{"formula": "NbC", "sg": "Fm-3m", "case": "nickel diffusion via vacancies, substitutional on the C site, paired with V_C", "xc": "r2SCAN meta-GGA", "remark": "not checked against measurements", "solute–vacancy binding enthalpy at 0 K (positive when the pair is bound) [eV]": -0.05}
{"formula": "TaB2", "sg": "P6/mmm", "case": "iron diffusion via vacancies, substitutional on the Ta site, paired with V_Ta", "xc": "optB86b-vdW on r²SCAN geometries", "remark": "not checked against measurements", "solute–vacancy binding enthalpy at 0 K (positive when the pair is bound) [eV]": -0.09}